Q: What does DFT-HSE06 give for the Si–Ti complex (Si$_\text{Hf}$–Ti$_\text{Hf}$) in hafnium oxide (HfO$_{2}$) [Pca2$_{1}$] (charge -3, spin 3/2, about C1 symmetry, nucleus: Si with 3 O at 1.67 to 1.70 Å, part of the defect, 3.24 Å from the atom with the most spin) (remark: a state with opposed spins is lower; the ground state is unsure; the electron may be partly the host's own; the isotropic part lacks core polarization)?
A: The isotropic hyperfine constant a(²⁹Si) is -540 MHz and the ²⁹Si dipolar hyperfine coupling T (A∥ = a$_{iso}$ + 2T) is -20.1 MHz.

Q: What does PBEsol with spin-orbit coupling give for an SnS-type monolayer of SnSiSeTe (Si and Se above, Sn and Te below) (relaxed from a polar start) (remark: not checked against measurements; another form is lower than the polar one)?
A: The E$_{V}$ − E$_{vac}$(top) at 0.76 along Γ→X is -4.609 eV and the conduction band minimum at 0.90 of the way along Γ–Y relative to the top vacuum level is -4.159 eV.

Q: What does r2SCAN with a full core hole give for an O atom (neighbours In at 2.13 Å (which has 6 O), In at 2.14 Å (5 O), In at 2.16 Å (6 O)) in amorphous In-Ga oxide (In:Ga = 1:1) (defect-free, quenched sample 5, 1 eV broadening, energy scale calibrated to ZnO's measured peak) (remark: not checked against measurements; a learned potential made the glass)?
A: The O K-edge XAS peak cross-section (1st of 3 peaks) is 1.22 Mb, the maximum cross-section σ$_{max}$ of O K-edge absorption peak 2 of 3 is 0.88 Mb and the absolute height of the 3rd of 3 oxygen K-edge absorption peaks is 0.69 Mb.

Q: What does DFT-HSE06 give for the Pt interstitial in indium phosphide (InP) (neutral charge state) (remark: from a small supercell, whose images affect the defect strongly; rough, as an atom is too loosely held to be harmonic)?
A: The Pt–P bond-stretching force constant (2 nearest P neighbours) is 5.5 eV/Å², the k$_{stretch}$(Pt–In) for the nearest In is 8.2 eV/Å², the Pt–P stretching force constant for the 3rd nearest P atom is 0.1 eV/Å² and the Pt–In stretching force constant for the 2nd to 3rd nearest In atoms is 3.1 eV/Å².

Q: What does r2SCAN on HSE06 geometries give for Mg on Ga's site next to Mn on Ga's site in wurtzite GaN [P63mc] (charge -1, spin 2, about Cs symmetry, nucleus: Mg with 4 N at 2.03 to 2.09 Å, part of the defect, 3.13 Å from the atom with the most spin) (remark: the sign means little, as η is near 1)?
A: The magnesium-25 quadrupole coupling constant eQV_zz/h is -3.16 MHz.

Task: estimate the DD-r2SCAN + one-dimensional multiphonon theory with HSE06 coupling result for a substitutional Sb impurity at the Hf site in hafnium zirconium oxide (HfZrO$_{4}$) [Pc] (μ$_{tot}$(q = +1) = 0 μB, μ$_{tot}$(q = 0) = 1 μB) (remark: one charge is never the lowest (negative U); from an extrapolated curve; other routes probably dominate; such values missed their lab check badly, and real capture can be far faster).
Answer: direct multiphonon electron capture cross-section at 300 K, charge state +1 4.3e-15 cm²

Task: estimate the rev-vdW-DF2 result for the band of the torsion of OH bonded to Si (one mode per cell) at the reacting site after the step Hf-O-H* + AlMe3 → Hf-O-AlMe2* + CH4 (earlier: HfCl4 binds at O-H and loses Cl as HCl, then H2O replaces the grafted group's Cl with OH, releasing HCl (three times)) on hydroxylated α-cristobalite SiO$_{2}$(101) (single silanols, 4.9 OH/nm²) (1.6 nm² surface cell) (remark: such values missed their lab check in r2SCAN+rVV10; the product may have lower forms).
Answer: harmonic vibrational frequency 853 cm^-1

Task: estimate the ωB97X-D3(BJ) result for the prereaction complex for the ligand exchange TaH$_{3}$Br$_{2}$(g) + SiH$_{4}$(g) → TaH$_{4}$Br(g) + SiH$_{3}$Br(g) (spin multiplicity 1).
Answer: H–Si Mayer BO (additional inter-reactant bond) 0.19 and Hirshfeld charge of the first reactant fragment -0.19 e